Simulation summary

crystal; symmetry; case; functional; remark; result
TiSi2; Fddd; C54 structure, axes b < a < c, in biaxial tension in (100), equal strains in the plane, free along its normal; DFT (r2SCAN); -; "ΔV/V0 at 0.8% biaxial strain 1.5 %; ΔV/V0 at 2% biaxial strain 3.8 %; ΔV/V0 at 4% biaxial strain 7.6 %; ΔV/V0 at 6% biaxial strain 11.5 %; ΔV/V0 at 8% biaxial strain 15.3 %"
hydroxylated MgO(111), with 13.1 bridging OH per nm²; -; "band of the bend of OH bonded to three Mg (the lower in wavenumber of 2 such; 2 modes per cell) at the reacting site after the step O-H* + HfCl4 → O-HfCl3* + HCl, 0.9 nm² cell"; r2SCAN+rVV10; "such values missed their lab check in r2SCAN+rVV10; the product may have lower forms; less sure, as it couples to atoms that were held"; "intensity-weighted mean harmonic frequency 690 cm^-1; harmonic frequency with H replaced by D 530 cm^-1"
interstitial H in amorphous Ga-Zn oxide (Ga:Zn = 1:1); -; 162-atom sample no. 5; r2SCAN + transition-state theory; "a learned potential made the glass; the activation energy is too high, to judge by measurements"; "log₁₀(D / cm² s⁻¹) in charge state +1 at 100 °C -15.0; log₁₀(D / cm² s⁻¹) in charge state +1 at 200 °C -12.3; log₁₀(D / cm² s⁻¹) in charge state +1 at 300 °C -10.5; log₁₀(D / cm² s⁻¹) in charge state +1 at 400 °C -9.3"
gaseous AlMeCl2(C2H4); -; -; PBE0-D3(BJ); -; "dipole moment 3.94 D; orbital energy of the HOMO -8.22 eV; calculated E_gap (HOMO-LUMO) 6.56 eV; ZPE correction to the electronic energy 242.9 kJ mol⁻¹; standard molar entropy at 298 K 417 J/(mol K); calculated harmonic wavenumber of the strongest IR absorption band 1044 cm^-1"
interstitial Se inside the layer in free-standing monolayer WSe2 (2H) under 4% biaxial tension; -; -; r2SCAN+rVV10 + SOC; such values missed their lab check; "(2+/+) double donor level above the valence band -0.59 eV; (2+/+) double donor level below the conduction band 1.55 eV; (+2/+1) transition level referenced to vacuum -5.85 eV"
amorphous In-Zn oxide (In:Zn = 1:5); -; "O atom (bonded to 4 Zn; 3.14 Å from the defect) at an O vacancy (charge 0; the missing O was bonded to 1 In and 4 Zn; nearest metals Zn at 1.7 Å, Zn at 1.7 Å, In at 2.3 Å, Zn at 2.3 Å and Zn at 2.4 Å)"; DFT (r2SCAN); "such values missed their lab check; a learned potential made the glass; it may ionize in a larger cell; the sign means little, as η is near 1"; "C_Q(¹⁷O) -2.49 MHz; quadrupolar asymmetry parameter ηQ 0.96"
CH3CC* dissociation into CH3C* and C* on the Ru/Si-terminated (110) surface of CsCl-type RuSi; -; -; rev-vdW-DF2; a much lower path may exist; "stretched C–C distance of the dissociating bond in the transition state 1.95 Å; abs(ν_imag) at the TS, rigid slab 260 cm^-1; Bader charge on the adsorbate in the transition state (net) -2.28 e; zero-point energy contribution to the forward activation barrier -0.06 eV"
amorphous ternary oxide containing indium and zinc in a mole ratio of 1 to 3; -; "O atom (neighbours Zn at 2.01 Å (which has 4 O), Zn at 2.03 Å (4 O), In at 2.20 Å (5 O), In at 2.32 Å (6 O); 3.14 Å from the defect) at an O vacancy (charge +1; the missing O was bonded to 4 Zn; nearest metals Zn at 1.9 Å, Zn at 2.1 Å, Zn at 2.3 Å, Zn at 2.4 Å and Zn at 3.4 Å)"; DFT (r2SCAN); "not checked against measurements; a learned potential made the glass; the structure isn't a minimum in HSE06; it may ionize in a larger cell; this form is never the stable one in HSE06"; "¹⁷O isotropic hyperfine coupling constant -34.1 MHz; principal value of A(¹⁷O) with the smallest magnitude -28.7 MHz; intermediate-magnitude principal value of the ¹⁷O hyperfine tensor -28.7 MHz; ¹⁷O hyperfine tensor eigenvalue of greatest magnitude -44.9 MHz"
m-phase ZrO2 (P21/c) with a cerium content of 6.25% of all cations; -; clamped to the polar phase's (001) plane at +3% biaxial strain, in its own lowest orientation, one quasi-random Zr30Ce2O64 cell; DFT (LDA); not checked against measurements; "shortest pseudocubic lattice parameter 5.092 Å; intermediate edge length of the pseudocubic cell 5.195 Å; largest pseudocubic lattice parameter 5.386 Å"
isolated system of one neutral ruthenium atom and one neutral antimony atom; -; lowest electronic state found, head-on collision, by centre-of-mass energy; scalar-relativistic r2SCAN; not checked against measurements; "minimum approach distance at an energy of 1 eV 1.935 Å; minimum approach distance at an energy of 3 eV 1.857 Å; minimum approach distance at an energy of 10 eV 1.697 Å; minimum approach distance at an energy of 30 eV 1.488 Å; minimum approach distance at an energy of 100 eV 1.219 Å; minimum approach distance at an energy of 300 eV 0.960 Å"
NH2/NH-terminated amorphous Si3N4 (4.3 NH2/nm², 4.3 NH/nm²); -; "reaction [C4H10O3Si]H* + Hf(NMe2)4 → [C4H10O3Si]Hf(NMe2)3* + HNMe2 (Hf(NMe2)4 = tetrakis(dimethylamido)hafnium) at a full inhibitor layer of butyltrihydroxysilane (bound by Si(nBu)(OH)3 + NH2* → SiC4H11O3* + NH3; 3.4 per nm²), 1.16 nm² cell, gas at 10 Pa"; transition-state theory on ωB97M-V//r2SCAN+rVV10; "not checked against measurements; its edge-sharing tetrahedra may be unusually reactive; one patch of a glass that a learned potential made; the slab has a lower form; with estimated vibrations"; "Arrhenius activation energy of the reaction from the adsorbed state at 250 °C 0.49 eV; log10 of the rate constant from the adsorbed state in s⁻¹ at 250 °C 3.7; log10(k_rev/s⁻¹) at 250 °C 1.4; lg of the reactive collision probability at the surface at 250 °C -7.6"
c-silicon; -; substitutional Pd complexed with the H interstitial, charge 0, spin 1/2, about C1 symmetry, nucleus: H with 1 Pd at 1.66 Å and 1 Si at 1.70 Å, part of the defect, 2.57 Å from the atom with the most spin; DD-PBE0 on HSE06 geometries; -; "isotropic ¹H HFCC a_iso -13.1 MHz; ¹H anisotropic hyperfine constant b (A∥ = a + 2b) -2.68 MHz; atomic spin population (Voronoi partitioning) 0.023 electrons"
an extra Cl atom in amorphous TaN; -; in one cell, at the highest saddle of the easiest endless path, with nearby atoms Ta 2.36, Ta 2.38, N 2.44, Ta 2.44, N 2.50, N 2.57, N 2.64, N 2.68, Ta 2.69 Å away; DFT (r2SCAN); "a learned potential made the glass; no mode is imaginary here, as the unstable one also moves the host"; "lowest of the three Cl vibrational frequencies with host atoms fixed 302 cm^-1; ν2 of Cl (fixed host, ν1 ≤ ν2 ≤ ν3) 386 cm^-1; frequency of the highest of three localized Cl vibrations with the host held fixed 423 cm^-1"
hydroxylated (-111)-oriented monoclinic HfO2 surface with 2.3 × 10¹⁴ terminal and 2.3 × 10¹⁴ bridging OH per cm²; -; "band of the antisymmetric C-F stretch of CF bonded to C and two F (mixed with the skeletal bend at C bonded to C and three F; the lower in wavenumber of 2 such; one mode per cell) at the reacting site after the step OH* + CF3COOH → O2CCF3* + H2O, 1.3 nm² cell"; r2SCAN+rVV10; "not checked against measurements; the product may have lower forms"; IR intensity per cell with the field normal to the surface 6.4 km/mol
reaction RhO(Cp)* → RhO* + (Cp)* on Rh(111); -; -; RPBE//rev-vdW-DF2; this method puts whole depositions too far uphill; ΔE_rxn (species adsorbed separately) 0.62 eV
fluorinated monoclinic ZrO2(-111) surface at a F coverage of 18.0 nm⁻²; -; top Zr atom (originally bonded to already come out onto the surface, 6.4 Å from its site, and has 6 F) carrying 4 hfac (the surface has 4 F fewer), in a rebuilt form of the surface, 1.33 nm² cell; r2SCAN+rVV10; "crowded by its periodic images; the surface has many rebuilt forms, and lower ones may exist; the surface is metastable, as it has a lower form"; "Bader atomic charge of Zr 2.82 e; Q_Bader(ligands, total) -2.79 e; outward movement of the Zr atom 0.14 Å; shortest Zr-surface bond distance, d_min 2.11 Å; CN of Zr to the surface (remaining bonds, excluding ligands) 2"
Mo(321) with adsorbed CHCHCCCHO; -; -; optB88-vdW//rev-vdW-DF2; the same calculation in rev-vdW-DF2 missed its lab check; energy of formation from CH4(g), H2O(g) and H2(g) 3.46 eV
rhodium interstitial in amorphous Ta50C25N25; -; relaxed from the largest voids, mean over sites; DFT (r2SCAN); a learned potential made the glass; "net Bader charge on Rh in the relaxed resting position -0.45 e; V_Bader(Rh) at the energy minimum 15.7 Å³; Rh magmom, relaxed site 0.0 Bohr magnetons; shortest interatomic distance from Rh after relaxation 2.10 Å"
gas-phase reaction Ru(PhEt)(chd) → Ru(chd) + PhEt; -; PhEt: ethylbenzene, chd: 1,3-cyclohexadiene; PBE0-D3(BJ); not checked against measurements; "BDE_298 305.6 kJ mol⁻¹; entropy of reaction at 298 K and 1 bar 197 J/(mol K)"
asymmetric 48.2° grain boundary (5 -7 1)/(-1 -1 1) (Σ15) in fcc Ir; -; -; DFT (r2SCAN); not checked against measurements; grain-boundary energy γGB 1.7 J m-2
NbRh; Pmma; (100) top surface, current along [010], single crystal with fully diffuse surfaces; PBEsol + a Boltzmann size-effect model; "not checked against measurements; its bulk resistivity comes from a calculation that missed its lab check; the lattice has imaginary phonons at 295 K in one or more functionals"; "resistivity of a 5 nm wide square wire at 295 K 41.0 μΩ-cm; resistivity of a 10 nm wide square wire at 295 K 36.3 μΩ-cm; resistivity of a 20 nm wide square wire at 295 K 33.8 μΩ-cm"
pyridine (C5H5N) on the clean (110) surface of tantalum; -; coverage 0.81 per nm², intact; vdW-DF2; the same calculation in r2SCAN+rVV10 missed its lab check; adsorption energy (negative if bound) -1.55 eV
InGaZnO4 (space group R3m) doped with 1.4×10²¹ cm⁻³ H on 2.78% of the O sites; -; crystal with Ga and Zn in separate layers, periodic array of neutral dopants, site beside 1 Ga and 3 Zn, at the undoped r2SCAN lattice, site symmetry m, no spin-orbit coupling; TASK on r2SCAN geometries; not checked against measurements; electron–dopant coupling strength (RMS matrix element × cell volume, Δk = 0.73 Å⁻¹, 1.51 eV from the CB edge) 110 eV Å³
polar orthorhombic ZrO2 (space group 29) with cation-site Ba at 3.12% and compensating O vacancies on 1.56% of the O sublattice; -; clamped to the polar phase's (111) plane at +1% biaxial strain, in its own lowest orientation, one quasi-random Zr31BaO63 cell; HSE06 on r2SCAN+rVV10 geometries; not checked against measurements; calculated electronic band gap (counting any defect levels) 5.29 eV
CHCNCH on Al/Co-terminated CoAl(110); -; -; RPBE//rev-vdW-DF2; the same calculation in rev-vdW-DF2 missed its lab check; energy of formation from CH4(g), NH3(g) and H2(g) 5.35 eV
isolated system of one neutral scandium atom and one neutral antimony atom; -; lowest electronic state found, classical scattering by the repulsive part of the potential, by centre-of-mass energy; scalar-relativistic CCSD(T); not checked against measurements; "momentum transfer cross-section σmt at a collision energy of 100 eV 4.79 Å²; momentum transfer cross-section σmt at a collision energy of 300 eV 2.85 Å²; momentum transfer cross-section σmt at a collision energy of 1000 eV 1.45 Å²; momentum transfer cross-section σmt at a collision energy of 3000 eV 0.731 Å²"
gas-phase reaction Al(N(CH3)2)I2 → AlI2 + N(CH3)2; -; -; r2SCAN+rVV10//PBE0-D3(BJ); not checked against measurements; ΔH_298K of reaction 344.7 kJ mol⁻¹
step with initial state cyclo[C(C(C)(CH3))CCHC(CH3)(O)CHCH]* and final state cyclo[C(C(C)(CH2))CCHC(CH3)(O)CHCH]* + H* on Ru (10-11); -; -; RPBE//rev-vdW-DF2; -; ETS − EIS, with the adsorbed reactant as initial state 0.82 eV
bimolecular gas-phase exchange ZrF4 + Al(CH3)3 → Zr(CH3)F3 + Al(CH3)2F; -; -; r2SCAN-D4//ωB97X-D3(BJ); not checked against measurements; 298 K reaction enthalpy 18.5 kJ mol⁻¹
amorphous oxide with a metal composition of In:Ga:Zn = 2:3:1; -; "O atom (bonded to 3 Ga; 2.95 Å from the defect) at interstitial H (charge -1; as H on metal; nearest metals In at 1.8 Å, In at 2.1 Å, Ga at 2.9 Å, In at 3.0 Å and Ga at 3.4 Å)"; DFT (r2SCAN); "such values missed their lab check; a learned potential made the glass; usually not the lowest form at this charge"; "C_Q(¹⁷O) 5.54 MHz; quadrupolar asymmetry parameter ηQ 0.11"
a 2-atom Ta cluster on TiN(111), with a full layer of O in the places of the next N; -; lowest form found, unreacted with the surface; RPBE; "the same calculation in r2SCAN+rVV10 missed its lab check; rests on an intact structure that is metastable against reacting with the surface; an idealized termination"; "energy gain per atom on clustering of isolated adatoms (positive if clustering is favorable) -0.94 eV; energy to remove one atom from the cluster as an isolated adatom -1.88 eV; energy per atom relative to the bulk metal 3.14 eV; binding energy per atom relative to free atoms (positive = bound) 4.34 eV"
substitutional N at the O site in amorphous InGaZnO4; -; at an O site originally bonded to Ga at 1.88 Å, Zn at 2.06 Å, Ga at 2.15 Å, In at 2.18 Å; HSE06 (relaxed in HSE06); "a learned potential made the glass; not checked against measurements, and a related check on crystals missed; the RPA puts such levels lower in energy; one site in one model; may include the glass's own relaxation; includes a lasting rearrangement of the glass"; (+/-) transition level below the conduction band 1.04 eV